Calculated properties

| formula | symmetry | system | method | remark | result |
|---|---|---|---|---|---|
| RhAl | Pm-3m, cubic | freestanding 1.8 nm (111) film, 21-layer slab, Al-terminated on both sides | PBEsol + non-self-consistent spin-orbit coupling on rescaled r²SCAN geometries | - | density of states at the Fermi level 0.315 states/(eV atom) |
| clean (110) surface of tungsten | - | MoCl5 adsorbed on a full inhibitor layer of diethyl disulfide (bound by Et2S2 → 2 C2H5S*; 2.7 per nm²), cell footprint 1.48 nm² | r²SCAN+rVV10 | the inhibitors move aside, over an unknown barrier | nearest-neighbor distance from the molecule's Mo to surface W 2.68 Å; nearest-neighbor distance from the molecule's Cl to surface W 2.46 Å; elevation of the precursor's Mo above the highest non-hydrogen atom of the undisturbed layer -2.5 Å; q_Bader of the adsorbed molecule -1.90 e |
| substitutional Ge at the Al site 2.7 Å below the Al-terminated γ-TiAl(110) surface | - | 4-atom cell indexing | rev-vdW-DF2 | this method missed its lab check on pure metals | energy to replace one aluminum atom with germanium using the elemental solids as reservoirs -0.22 eV; seg. energy (ref. like site at depth 5.5 Å, negative favors this site) 0.06 eV |
| excess Mg atom in non-crystalline LaAlO3 | - | charge state q = 0, lowest-energy site per supercell, averaged over supercells | HSE06 on r²SCAN geometries | not checked against measurements; a learned potential made the glass; charge or spin leaves the guest in some cells; an electronic state is unsure | formation energy with μ_Mg set to the energy of an isolated Mg atom -0.39 eV |
| AlN(0001) with 3/4 ML NH2 and 1/4 ML NH3 on the top-layer Al atoms | - | reaction N-H* + HfCpCl3 → N-HfCl3* + CpH (HfCpCl3 = trichloro(cyclopentadienyl)hafnium), 1.00 nm² surface unit cell, gas-phase pressure of 10 Pa | transition-state theory on HSE06-D3(BJ)//r²SCAN+rVV10 | r2SCAN+rVV10 missed its lab check on sticking probabilities; the polar slab has an unscreened field; the saddle may be that of another motion; with estimated vibrations | log10(r_net / s⁻¹) per site at 150 °C, competing reactions neglected -12.8; log10(r_net / s⁻¹) per site at 250 °C, competing reactions neglected -10.9; log10(r_net / s⁻¹) per site at 350 °C, competing reactions neglected -9.7; log10(r_net / s⁻¹) per site at 450 °C, competing reactions neglected -8.7 |
| amorphous In-Zn oxide (In:Zn = 1:1) | - | H atom (neighbours Zn at 1.66 Å (which has 4 O), In at 2.22 Å (5 O); nearest O at 2.16 and 2.45 Å) with the most spin in its sphere at interstitial H (charge 0; as H on metal; nearest metals Zn at 1.7 Å, In at 2.2 Å, Zn at 2.3 Å, In at 2.6 Å and Zn at 2.9 Å) | HSE06 on r²SCAN geometries | a learned potential made the glass; the structure isn't a minimum in HSE06; this form is never the stable one in HSE06 | site-projected s spin magnetisation (PAW sphere) 0.202 electrons |
| bare m-ZrO2(-111) surface | - | Cl atom (bonded to 2 Zr of the surface) of the adsorbed product of the step HfCl4 → HfCl3* + Cl*, 0.75 nm⁻² coverage | r²SCAN ΔSCF on r²SCAN+rVV10 geometries | its lab check passed, but had no case like this; the product may have lower forms | Cl 2p3/2 binding energy (referenced to the vacuum level of the adsorbate-free surface, calibrated to one measured line) 203.16 eV |
| In-Ga-Zn oxide (amorphous, 1:1:2 metal atomic ratio) | - | Zn atom (bonded to 4 O; 3.07 Å from the defect) at an O vacancy holding one H (charge -1; as H on metal; the missing O was bonded to 1 In and 2 Zn; nearest metals Zn at 1.6 Å, Zn at 1.9 Å, In at 2.0 Å, Zn at 3.0 Å and Zn at 3.1 Å) | r2SCAN meta-GGA | not checked against measurements; a learned potential made the glass; it may ionize in a larger cell; metals trap two of the electrons, and in HSE06 such forms are almost never as stable as charge +1; without the cell's charged background, about 0.2 eV higher per unit of positive charge; with the core hole its sign may differ | initial-state zinc 1s core-electron binding energy minus its mean value in the film without defects 0.32 eV; initial-state Zn 1s core-level binding energy shift relative to the same atom in the defect-free structure 0.03 eV |
| the gas-phase dissociative ionization e⁻ + WF5(OH) → WF4(OH) + F⁺ + 2 e⁻ | - | - | ωB97M-V//ωB97X-D3(BJ) | not checked against measurements | thermochemical threshold at 0 K 22.11 eV |
| β-Si3N4(0001) with mixed OH/NH termination (6.0 and 6.0 groups per nm², respectively) | - | reaction [C4H12NSi]* + Ru(tmm)(CO)3 → [C4H12NSi]Ru(tmm)(CO)2* + CO (Ru(tmm)(CO)3 = tricarbonyl(trimethylenemethane)ruthenium) at a full inhibitor layer of bis(dimethylamino)dimethylsilane (bound by SiMe2(NMe2)2 + H* → SiC4H12N* + C2H7N; 2.0 per nm²), less one molecule per cell,, 1.50 nm² surface unit cell, gas-phase pressure of 10 Pa | transition-state theory on ωB97M-V//r²SCAN+rVV10 | not checked against measurements; an unconfirmed saddle; the slab has a lower form; with estimated vibrations | log10(r_net / s⁻¹) per site at 150 °C, competing reactions neglected -21.0; log10(r_net / s⁻¹) per site at 250 °C, competing reactions neglected -17.2; log10(r_net / s⁻¹) per site at 350 °C, competing reactions neglected -14.6 |
| aminated m-HfO2(001) (3.8 bridging NH2, 3.8 bridging OH per nm²) with adsorbed SiCl4 | - | non-dissociative adsorption, θ = 0.95 nm⁻² | r²SCAN+rVV10 | the surface is metastable, as it has a lower form | shortest bond from adsorbate Cl to surface Hf 2.77 Å; shortest bond from adsorbate Si to surface O 1.66 Å; minimum H-bond length, surface N-H···Cl (H···acceptor distance) 2.23 Å; maximum change in Si–Cl bond length upon adsorption 0.316 Å |
| Pt_Ru defect 1.3 Å beneath the Al-terminated (100) surface of RuAl | - | - | RPBE on rescaled rev-vdW-DF2 geometries | the same calculation in rev-vdW-DF2 missed its lab check on pure metals | energy to replace one ruthenium atom with platinum using the elemental solids as reservoirs -0.87 eV; seg. energy (ref. like site at depth 4.3 Å, negative favors this site) 0.46 eV |
| Cu | Fm-3m, cubic | pair of substitutional silver (replacing copper) and interstitial carbon atoms, 108-atom host supercell | PBEsol on rescaled r²SCAN geometries | not checked against measurements | E_bind for the most energetically favourable geometry found (positive if bound) 0.081 eV |
| an adlayer of Me-amd on Ni/Si-terminated NiSi(010) (axes b < a < c) | - | 1.16 nm² cell, Me-amd: N,N'-dimethylacetamidinate | rev-vdW-DF2 | at best metastable in rev-vdW-DF2; a forced packing, past saturation | surface work function at 4.3 adsorbates/nm² 2.28 eV; adsorbate Bader charge, averaged over the adlayer, at 4.3 adsorbates/nm² -0.90 e |
| Ge(111) with one Cl bonded to every outermost Ge atom | - | etch step (*Ge)3GeCl + Cl(g) → (*Ge)2GeCl2 + *Ge• (Cl• breaking the Ge-Ge back bond), simulation cell with a 1.25 nm² cross-section parallel to the surface | r²SCAN+rVV10 | without the halogen atom's spin-orbit coupling | ΔZPE of adsorption before reaction 0.01 eV |
| the first intermediate in the aqueous cleavage of the Si-O bond of SiH2(OH)-OSiH3 (a cluster model of hydrogen silsesquioxane) by HF | - | 3 further explicit waters, etchant at 1 mol/L, associative path; at this point: adduct | B3LYP-D4/C-PCM | - | Si–O distance to the leaving group 1.795 Å; Si–F distance to the incoming group 1.759 Å; entering group–reaction centre–leaving group bond angle 179 ° |